Calculated properties

Calculations on the reaction H3PO4 + Hf(OH)3(OHfF3) → P(O)(OH)2(OHfF3) + Hf(OH)4 in aqueous solution (in pure water, 1 M undissociated molecules, continuum solvation only) with PBE0-D3(BJ)/SMD//B3LYP-D4 (remark: checked against only a few measurements) yield a free energy of reaction ΔGr (T = 25 °C) of 2.7 kJ/mol.